Q: What does LDA give for the (10-10) surface of GaAl2C (P63/mmc) (7.9 Å film)?
A: The work function Φ is 4.32 eV.